compound, space group, case, measured, theory, remark, electron band mass [m_0]
rhombohedral SrCaS2O8, "R-3, no. 148", +1.6% uniaxial strain along [0001], -, HSE06, -, 0.49
orthorhombic Ba5SrTi4O14, "Amm2, no. 38", at 3 GPa, -, PBEsol, -, 0.60
rhombohedral Y3AlO6, "R3, no. 146", at 12 GPa, -, PBEsol, -, 0.64
zinc-blende InP, F-43m, +4.5% shear strain between [001] and [110], unstrained InP (F-43m): electron mass 0.077 m_e (at Γ), PBEsol+D3, -, 0.05
orthorhombic AlBN2, "Pmma, no. 51", -, -, r2SCAN, -, 0.47
6H-SiC, P63mc, -, electron mass 0.61 m_e (6H), GFN1-xTB (tight binding), -, 0.61
monoclinic NaIn2Br3, "C2/c, no. 15", C2 order with 56% unlike pairs, -, EV93, -, 0.46
orthorhombic SO2Cl2, "Fdd2, no. 43", -, -, HLE17, doubtful, 1.77